InY2Ag (space group P4/mmm); PET-MAD-S 1.6 (machine-learned potential); bulk modulus 60 GPa
Al₃Au₅AgZr₃ (space group Imm2, no. 44); DFT (r2SCAN); lowest optical phonon frequency at Γ (imaginary shown as negative) 23.81 cm-1
Cd₂CaSb₂ (space group P3̄m1, no. 164), at 8 GPa; DFT (r2SCAN); lowest optical phonon frequency at Γ (imaginary shown as negative) 58.69 cm-1
ZnCuLa₄ (space group P4/mmm, no. 123); PET-OMAD-S (machine-learned potential) (remark: doubtful: it relaxed to a cell whose proportions differ from the given one's by over 8%); Voigt–Reuss–Hill shear modulus 11.53 GPa; VRH Young's modulus 31.08 GPa; elastic constant C11 49.80 GPa; elastic constant C12 40.37 GPa; elastic constant C13 23.75 GPa; elastic constant C33 39.99 GPa
InCdTlCl₆ (space group P312, no. 149); hybrid DFT (HSE06) (remark: without LO-TO splitting); highest phonon wavenumber at q = 0 (without LO–TO splitting) 267 cm-1
ZnInYLa (space group F4̄3m, no. 216); hybrid DFT (HSE06); density of states within about 0.2 eV of the Fermi energy 0.580 states/eV per atom; Fermi velocity averaged over the Fermi surface 4.047 10⁵ m/s; Voigt–Reuss–Hill shear modulus 32.65 GPa; VRH Young's modulus 81.84 GPa; elastic constant C11 80.00 GPa; elastic constant C12 42.98 GPa
ZrV3C4 (space group Pm-3m); DFT-PBEsol; lowest optical phonon frequency at Γ (imaginary shown as negative) 177.2 cm-1
Al₃AuY₃Si₂ (space group P6̄2m, no. 189); r2SCAN+SOC; density of states within about 0.2 eV of the Fermi energy 0.474 states/eV per atom